Simulation summary

| Compound | Symmetry | Case | Functional | Remark | Density of states within about 0.4 eV of the Fermi level [states/eV per atom] |
|---|---|---|---|---|---|
| mitrofanovite Pt3Te4 | R-3m | lithium substitutional on platinum (next to 3 Pt and 3 Te), 1 in 12 | DFT-HSE06 | - | 0.282 |
| monoclinic Ru5Rh2Al7 | P2/m | - | TASK | - | 0.533 |
| W2Mo4C5Si | P3m1 | Ga substituting for Si, 1 in 4 | HSEsol | - | 0.261 |
| Cu2HgSnS2Te2 | Fmm2 | - | r2SCAN-L | - | 0.174 |
| Ti2TaAl3 | Cmmm | neutral Ti vacancy, 36-atom cell | optPBE-vdW | - | 0.731 |
| MgZrRuRh | P4mm | Sn substituting for Mg, 1 in 8 | MS-PBEl | - | 0.408 |
| tetragonal Sr2Pd4AuGa3 | P-4m2 | neutral gold self-interstitial, 30-atom cell | EV93 | doubtful: a label or description may not fit the structure that was computed | 0.432 |
| SrMg2Rh | R3m | neutral Mg-on-Rh antisite, 32-atom cell | DFT-r2SCAN | - | 0.532 |